{"compound": "IrGaS", "space_group": "Pmn21", "method": "r²SCAN", "harmonic average of the effective mass of holes over crystal directions [m₀]": 0.340}
{"compound": "In3Al2PAs4", "space_group": "R3m", "method": "AM05", "harmonic average of the effective mass of holes over crystal directions [m₀]": 0.107}
{"compound": "Ba2AgO2F", "space_group": "R-3m", "method": "PBEsol+D3", "remark": "doubtful", "harmonic average of the effective mass of holes over crystal directions [m₀]": 2.604}
{"compound": "Ga3BP4", "space_group": "Pmm2", "method": "MGGAC", "harmonic average of the effective mass of holes over crystal directions [m₀]": 0.284}